Simulation summary

Pt2NiSi3 [R3m], -1% biaxial strain in the (11-20) plane | DFT (LDA) | DOS within ~0.2 eV of E_F 0.396 states/eV per atom
C24H12F6 [P-1] | SevenNet-l3i5 (machine-learned potential) (remark: doubtful: it includes the strain energy of another functional's geometry) | ΔH_f -0.31 eV per atom
Co₃Cu₂AgIn₂ [R3m, #160] | DFT-r2SCAN | average volume per atom 14.6 Å^3/atom
ordered MgHfSb₀.₅As₀.₅ [Cmcm, #63], +0.5% biaxial strain in the (001) plane | r2SCAN+D3(BJ)-ATM | DOS within ~0.4 eV of E_F 0.397 states/eV per atom | energy difference ΔE with respect to the unstrained lattice 0.717 meV per atom | avg. in-plane stress (+ = tension) 1.048 GPa
RbAs4N3O6 [P6/mmm] | r2SCAN+D3(BJ) | electron band mass 0.42 mₑ
ZrSeTe [I2₁2₁2₁, #24], +1% uniaxial strain along [010] | M06-2X | calculated smallest direct gap 4.234 eV | median photon energy of the optical transitions 6.889 eV
CTe2 [Pbcn] | r2SCAN+D3(BJ) | average volume per atom 34.9 Å^3/atom
Sc2CuAgTe4 [Ima2] | PET-MAD-S 1.6 (machine-learned potential) | average volume per atom 26.0 Å^3/atom
Zr₈W [I4/mmm, #139], +0.5% biaxial strain in the (001) plane | DFT-HSE06 | calculated energy band gap 0.00 eV
ordered Ta₁.₅Nb₁.₅Pt [Pmm2, #25] | r2SCAN+SOC | DOS within ~0.2 eV of E_F 1.083 states/eV per atom
CsNaPdSi2 [P-6m2] | DFT-PBEsol | lowest zone-centre optic mode frequency (negative when imaginary) 35.02 1/cm
WSnO₄ [Pnna, #52] | PBE0 | calculated smallest direct gap 2.926 eV [measured: WSnO4 (β, P213): optical gap 2.91 eV (powder, microcubes)]